Simulation summary

RPBE on r²SCAN geometries predicts that Si at an Ru site in a-Ru46W28N26 (mean over sites) (remark: not checked against measurements; a learned potential made the glass; some hops differ from the host atom's; only 1 site gave a value; sites were chosen for an easy hop of the host's atom) has a binding energy of the solute–V_Ru pair at neighbouring sites (positive = bound) of 0.30 eV and an activation energy of the vacancy hop relative to that of Ru itself (difference in barriers minus vacancy binding) of -1.27 eV.